HSE06 run on monoclinic ZrO2 (space group P2_1/c), Al substitutional on Zr paired with a N substitutional on O, charge +1, spin 1/2, on the O site with 3 Zr at a mean 2.09 Å, about C1 symmetry, nucleus: Zr with 7 O at 2.01 to 2.36 Å, 3.28 Å from the atom with the most spin (remark: this charge is never the stable one; the isotropic part is numerically unsure by about 3 MHz; the isotropic part lacks core polarization) finished: isotropic hyperfine parameter a for zirconium-91 = -9.24 MHz